According to RPBE//r2SCAN+rVV10, the reaction Zr(hfac)* + 3 F* → Zr vacancy + ZrF3(hfac)(g) at a top Zr atom (originally bonded to 6 F) on ZrF4 (β polymorph), (-111) surface (1.80 nm² slab cell) (remark: not checked against measurements) has an etch product desorption energy of 0.11 eV.